Relaxed structures from a DFT study of cyclo[C(CH)CHCHCHCH] adsorbed on Ir(100)

They can include metastable forms and reference structures, such as a clean host or a free molecule. Learned potentials proposed many of the starting structures, and made any amorphous part.

A slab (C6H5Ir80), relaxed in rev-vdW-DF2 with the first 48 atoms held:
91
Lattice="10.9144 0 0 0 10.9144 0 0 0 22.5" pbc="T T F"
Ir 0 0 6
Ir 2.729 0 6
Ir 5.457 0 6
Ir 8.186 0 6
Ir 0 2.729 6
Ir 2.729 2.729 6
Ir 5.457 2.729 6
Ir 8.186 2.729 6
Ir 0 5.457 6
Ir 2.729 5.457 6
Ir 5.457 5.457 6
Ir 8.186 5.457 6
Ir 0 8.186 6
Ir 2.729 8.186 6
Ir 5.457 8.186 6
Ir 8.186 8.186 6
Ir 1.364 1.364 7.929
Ir 4.093 1.364 7.929
Ir 6.822 1.364 7.929
Ir 9.55 1.364 7.929
Ir 1.364 4.093 7.929
Ir 4.093 4.093 7.929
Ir 6.822 4.093 7.929
Ir 9.55 4.093 7.929
Ir 1.364 6.822 7.929
Ir 4.093 6.822 7.929
Ir 6.822 6.822 7.929
Ir 9.55 6.822 7.929
Ir 1.364 9.55 7.929
Ir 4.093 9.55 7.929
Ir 6.822 9.55 7.929
Ir 9.55 9.55 7.929
Ir 0 0 9.859
Ir 2.729 0 9.859
Ir 5.457 0 9.859
Ir 8.186 0 9.859
Ir 0 2.729 9.859
Ir 2.729 2.729 9.859
Ir 5.457 2.729 9.859
Ir 8.186 2.729 9.859
Ir 0 5.457 9.859
Ir 2.729 5.457 9.859
Ir 5.457 5.457 9.859
Ir 8.186 5.457 9.859
Ir 0 8.186 9.859
Ir 2.729 8.186 9.859
Ir 5.457 8.186 9.859
Ir 8.186 8.186 9.859
Ir 4.085 1.365 11.838
Ir 6.822 1.37 11.814
Ir 9.558 1.365 11.838
Ir 1.364 4.106 11.848
Ir 4.093 4.086 11.824
Ir 6.822 4.094 11.822
Ir 9.55 4.086 11.824
Ir 1.364 6.826 11.813
Ir 4.099 6.802 11.81
Ir 6.822 6.806 11.812
Ir 9.544 6.802 11.81
Ir 1.364 9.567 11.797
Ir 4.099 9.561 11.807
Ir 6.822 9.559 11.803
Ir 9.545 9.561 11.807
Ir 1.364 1.365 11.856
Ir 5.471 0.002 13.643
Ir 8.172 0.002 13.643
Ir 5.458 2.728 13.643
Ir 8.185 2.728 13.643
Ir 5.448 5.454 13.646
Ir 8.195 5.454 13.646
Ir 2.801 8.204 13.613
Ir 5.485 8.184 13.617
Ir 8.158 8.184 13.617
Ir 10.842 8.204 13.613
Ir 2.733 2.743 13.661
Ir 10.91 2.743 13.661
Ir 0.011 10.881 13.721
Ir 2.718 10.881 13.722
Ir 0.026 5.496 13.751
Ir 2.702 5.495 13.75
C 1.364 6.196 15.24
C 1.364 7.692 15.478
C 0.177 8.559 15.653
C 2.551 8.559 15.653
C 0.613 9.992 15.677
C 2.115 9.992 15.677
H 1.365 5.571 16.149
H 3.426 8.213 16.211
H 10.217 8.213 16.21
H 0.112 10.669 16.378
H 2.617 10.669 16.378

A slab (C6H5Ir80), relaxed in rev-vdW-DF2 with the first 48 atoms held:
91
Lattice="10.9144 0 0 0 10.9144 0 0 0 22.5" pbc="T T F"
Ir 0 0 6
Ir 2.729 0 6
Ir 5.457 0 6
Ir 8.186 0 6
Ir 0 2.729 6
Ir 2.729 2.729 6
Ir 5.457 2.729 6
Ir 8.186 2.729 6
Ir 0 5.457 6
Ir 2.729 5.457 6
Ir 5.457 5.457 6
Ir 8.186 5.457 6
Ir 0 8.186 6
Ir 2.729 8.186 6
Ir 5.457 8.186 6
Ir 8.186 8.186 6
Ir 1.364 1.364 7.929
Ir 4.093 1.364 7.929
Ir 6.822 1.364 7.929
Ir 9.55 1.364 7.929
Ir 1.364 4.093 7.929
Ir 4.093 4.093 7.929
Ir 6.822 4.093 7.929
Ir 9.55 4.093 7.929
Ir 1.364 6.822 7.929
Ir 4.093 6.822 7.929
Ir 6.822 6.822 7.929
Ir 9.55 6.822 7.929
Ir 1.364 9.55 7.929
Ir 4.093 9.55 7.929
Ir 6.822 9.55 7.929
Ir 9.55 9.55 7.929
Ir 0 0 9.859
Ir 2.729 0 9.859
Ir 5.457 0 9.859
Ir 8.186 0 9.859
Ir 0 2.729 9.859
Ir 2.729 2.729 9.859
Ir 5.457 2.729 9.859
Ir 8.186 2.729 9.859
Ir 0 5.457 9.859
Ir 2.729 5.457 9.859
Ir 5.457 5.457 9.859
Ir 8.186 5.457 9.859
Ir 0 8.186 9.859
Ir 2.729 8.186 9.859
Ir 5.457 8.186 9.859
Ir 8.186 8.186 9.859
Ir 1.357 1.364 11.846
Ir 4.094 1.366 11.822
Ir 6.816 1.366 11.825
Ir 9.547 1.36 11.81
Ir 1.36 4.086 11.829
Ir 4.084 4.096 11.806
Ir 6.813 4.099 11.804
Ir 9.559 4.096 11.81
Ir 1.371 6.823 11.812
Ir 4.087 6.831 11.806
Ir 6.812 6.822 11.8
Ir 9.559 6.819 11.797
Ir 1.374 9.561 11.838
Ir 4.115 9.57 11.843
Ir 6.825 9.554 11.83
Ir 9.563 9.553 11.828
Ir 2.736 2.744 13.648
Ir 5.439 2.768 13.631
Ir 8.17 2.753 13.63
Ir 2.731 5.463 13.635
Ir 5.454 5.463 13.63
Ir 8.182 5.466 13.622
Ir 10.911 5.47 13.636
Ir 8.191 8.123 13.62
Ir 0.011 8.16 13.641
Ir 2.736 8.188 13.641
Ir 5.454 8.167 13.64
Ir 0.015 0.016 13.706
Ir 2.762 0.011 13.658
Ir 10.868 2.73 13.707
Ir 5.448 0.062 13.78
Ir 8.222 10.782 13.77
C 6.774 0.065 15.355
C 8.476 2.225 15.632
C 10.411 0.746 15.728
C 8.006 0.805 15.682
C 9.993 2.181 15.657
C 9.187 10.862 15.805
H 6.631 10.092 15.992
H 9.161 9.845 16.199
H 0.369 0.483 16.334
H 10.491 2.892 16.327
H 7.971 2.959 16.272
